Computed values

Formula; Symmetry; System; Method; Remark; Result; observed
AlB4N5; I-4m2; -; r²SCAN; without LO-TO splitting; maximum zone-center phonon frequency (no LO-TO splitting) 1212 1/cm; -
SrGe4Se2S3; Immm; -; PBEsol; -; cell volume per atom 21.8 Å^3/atom; -
tetragonal BeLi₂Cl₄; I4̄2m, tetragonal; -; HSE06; -; heat of formation -1.80 eV atom⁻¹; BeLi2Cl4 (phase not stated): formation enthalpy = -1320 kJ/mol (298 K)
ZrNb2CN2; I4/mmm; -; MACE-MPA-0 (machine-learned potential); -; "Hill-averaged shear modulus GH 58.88 GPa; Hill-averaged Young's modulus 165.5 GPa; elastic tensor component C11 445.5 GPa; elastic tensor component C12 270.3 GPa; elastic tensor component C13 159.0 GPa; elastic tensor component C33 552.7 GPa"; -
MgCd2ZnSO3; Pm; +0.8% uniaxial strain along [010]; HSE12s; without LO-TO splitting; maximum zone-center phonon frequency (no LO-TO splitting) 542 1/cm; -
tetragonal Hg₃Zn₄Se₇; I4̄m2, tetragonal; -; r²SCAN; -; cell volume per atom 25.4 Å^3/atom; -
orthorhombic Au₃Ag₄; Immm, orthorhombic; uniaxial strain ε = +2.4% along [010]; MACE-MPA-0 (machine-learned potential); -; lowest ω_opt(Γ) (< 0 if imaginary) 29.67 1/cm; -
Ag6InSn; P-6m2; -; r²SCAN; -; average DOS within approximately ±0.2 eV of the Fermi level 0.289 states/eV per atom; -
pseudobrookite-type Al₂TiO₅; -; uniaxial strain ε = -1.2% along [010]; r²SCAN; -; "lowest ω_opt(Γ) (< 0 if imaginary) 172.8 1/cm; average high-frequency dielectric constant 3.848; mean long-wavelength refractive index 1.962"; unstrained Al2TiO5 (Cmcm): refractive index = 2.025 (at 589 nm, least principal value)
rhombohedral Ba₂SrNb₂O₈; R3̄m, rhombohedral; lattice parameters set to Ba₂SrV₂O₈ values; WC; -; theoretical energy band gap 4.51 eV; -
SrMg2Bi2; I4/mmm; +2% biaxial strain in the (001) plane, other dimensions held; HSE06; -; lowest ω_opt(Γ) (< 0 if imaginary) 37.59 1/cm; -
tetragonal PdCu₂Ga; P4/mmm, tetragonal; -; HSE06; doubtful: differences from other cells or methods may come from unequal k-meshes, smearings or other settings; lowest ω_opt(Γ) (< 0 if imaginary) 126.0 1/cm; -
rhombohedral ZnSnF₆; R3̄, rhombohedral; ε_biax = -3% in the (0001) plane; LDA; -; theoretical minimum direct energy gap 3.760 eV; -
SnCSi; Imm2; +2.4% biaxial strain in the (001) plane; CHGNet 0.3.0 (machine-learned potential); -; lowest ω_opt(Γ) (< 0 if imaginary) 82.35 1/cm; -
In2Ga5N4As3; Cm; -; r²SCAN; -; heat of formation -0.21 eV atom⁻¹; -
trigonal ScTlSnBr₆; P312, trigonal; uniaxial strain ε = +0.75% along [11̄00]; r2SCAN+rVV10; -; "energy relative to the unstrained structure 0.042 meV atom⁻¹; longitudinal stress in uniaxial tension (+) or compression (−) 0.053 GPa"; -
orthorhombic TiW₂NbSi₄; Pmm2, orthorhombic; -; PBEsol; -; electron-phonon resistivity at 300 K 24.7 μΩ cm; -
tetragonal Zn₅S₂Te₃; I4̄m2, tetragonal; -; LAK; -; heat of formation -0.76 eV atom⁻¹; -
orthorhombic B₄AlSb₃As₂; Imm2, orthorhombic; uniaxial strain ε = +0.75% along [001]; PBEsol; without LO-TO splitting; maximum zone-center phonon frequency (no LO-TO splitting) 625 1/cm; -
monoclinic Sr₉PN₅; Cm, monoclinic; -; PBE0; -; theoretical energy band gap 1.75 eV; -
monoclinic Tl₂BaSn₂Te₄; C2/m, monoclinic; uniaxial strain ε = +3% along [010]; PBEsol; -; cell volume per atom 34.9 Å^3/atom; -
tetragonal Al₂CO; I4̄2d, tetragonal; -; MACE-MPA-0 (machine-learned potential); -; "Hill-averaged shear modulus GH 84.26 GPa; Hill-averaged Young's modulus 214.0 GPa; total energy with respect to the P4̄m2 structure 15.98 meV atom⁻¹; Poisson's ratio from the Hill-averaged bulk and shear moduli 0.270"; -
trigonal Al₃Co₂; P3̄m1, trigonal; -; PET-OMat-S (machine-learned potential); -; cell volume per atom 13.7 Å^3/atom; -
tetragonal BaEu₃Zn₂; P4mm, tetragonal; -; HSE06; -; lowest ω_opt(Γ) (< 0 if imaginary) 28.00 1/cm; -
tetragonal V₂Co; I4/mcm, tetragonal; -; r²SCAN; -; lowest ω_opt(Γ) (< 0 if imaginary) 151.4 1/cm; -
rhombohedral MgAl₄As₄Se; R3m, rhombohedral; -; M06-SX; -; theoretical minimum direct energy gap 2.605 eV; -
antiperovskite Mg₃NBi; -; -; PBEsol; -; "elastic tensor component C44 68.74 GPa; Poisson's ratio from the Hill-averaged bulk and shear moduli 0.202; longitudinal wave velocity of the polycrystalline aggregate 5.183 km/s; transverse acoustic velocity vT in polycrystalline form 3.167 km/s; Debye temperature derived from elastic moduli 405.6 K"; -
monoclinic BeZn₄Se₂Te₃; Cm, monoclinic; -; GW (G0W0 from HSE06); -; theoretical minimum direct energy gap 2.709 eV; -
tetragonal ZrTi₅Zn₂In₄; I4mm, tetragonal; -; BEEF-vdW; -; theoretical energy band gap 0.00 eV; -
tetragonal Ba₂SrLa₃Ca₆; I4mm, tetragonal; ε_biax = -1.5% in the (110) plane; PBEsol; -; cell volume per atom 42.0 Å^3/atom; -
tetragonal Hf₈Rh₂AgAu; I4/mmm, tetragonal; ε_biax = -3% in the (110) plane; r²SCAN; -; lowest ω_opt(Γ) (< 0 if imaginary) 58.60 1/cm; -
Mg2Cl3Br; Pmm2; -; PET-OMat-S+D3(BJ) (machine-learned potential); -; lowest ω_opt(Γ) (< 0 if imaginary) 43.92 1/cm; -